First-principles data

compound, system, functional, remark, result
"clean Si(001)-(2×1) surface, ε_xx = ε_yy = −3.0%", "neutral N atom on Si's site, 2.22 nm² cell", RPBE//r²SCAN+rVV10, r2SCAN+rVV10 missed its lab check; includes a rearrangement of the surface, "segregation energy from the ninth to the top atomic layer, negative if favourable -1.91 eV; segregation energy from the ninth to the third atomic layer (between the dimer rows), negative if favourable -0.01 eV; third-layer segregation energy under a dimer row, referenced to the ninth layer, negative if favourable -1.21 eV; ΔE_seg (L9 → L4, trough site between dimer rows), <0 favourable -0.07 eV; segregation energy from the ninth to the fourth atomic layer (under a dimer row), negative if favourable -1.21 eV; energy of the atom in the sixth layer relative to the ninth layer -0.11 eV"
"H-covered Si(001)-2×1, strained by −1.5% in its plane", "neutral Bi atom on Si's site, 2.29 nm² cell", rev-vdW-DF2//r²SCAN+rVV10, r2SCAN+rVV10 missed its lab check; the dopant has lost some of that site's bonds, "segregation energy from the ninth to the top atomic layer, negative if favourable -0.29 eV"
Ge(001) surface with a 2×1 surface unit cell and Cl termination, "neutral Se atom on Ge's site, 1.28 nm² cell", rev-vdW-DF2//r²SCAN+rVV10, r2SCAN+rVV10 missed its lab check; includes a rearrangement of the surface; other bonds change too, "segregation energy from the ninth to the top atomic layer, negative if favourable -0.97 eV"